Calculated properties

According to phonons at Γ and the response to a field (r²SCAN+rVV10), GeSbTe3 in R-3 (temperature: 600, bands: hse06, carriers: holes, doping: 19) has a static permittivity, as AMSET was given it of 38.1 and a polar phonon's effective energy of 16 meV.
At the phonons at Γ and the response to a field (r²SCAN) level, K2GaAlSn4 in Cc (temperature: 600, bands: hse06, carriers: holes, doping: 19) shows a static permittivity, as AMSET was given it of 21.3 and a polar phonon's effective energy of 8 meV.